Calculated properties

At the HSE06 hybrid DFT level, InGaZnO4 (space group R3m) shows an a of 3.310 Å and a lattice constant c of 25.79 Å.

At the r2SCAN meta-GGA level, Pd8GaGe2 (space group Immm) shows an electronic density of states near the Fermi level (within about 0.4 eV) of 0.330 states/eV per atom.

At the HSE06 hybrid DFT level, a neutral C interstitial in Hf3Zr4N7 (space group C2/m) (42-atom cell) shows an electronic density of states near the Fermi level (within about 0.4 eV) of 0.253 states/eV per atom.

According to PET-MAD-S 1.6 (machine-learned potential), the (010) surface of IrIn3 (space group Pnma) (12.5 Å film) has a surface formation energy of 0.9 J/m2.

At the HSE06+D3 level, a two-dimensional crystal of ScPS4 (space group P-1) (thickness of 2 layers) shows a theoretical electronic band gap of 3.0 eV.

At the HSE06 hybrid DFT level, the HgAsP (11-20) surface (space group R3m) (slab thickness = 7.0 Å) shows an ionization energy of 5.0 eV.

At the LDA (VWN) level, neutral Al on the Au site (Al_Au) in Zr2AuAl3 (space group R-3m) (supercell of 48 atoms) shows an electronic density of states near the Fermi level (within about 0.4 eV) of 0.697 states/eV per atom.

According to r2SCAN+rVV10, CaPdAuGa2 (space group P4/nmm) has an electronic density of states near the Fermi level (within about 0.2 eV) of 0.425 states/eV per atom.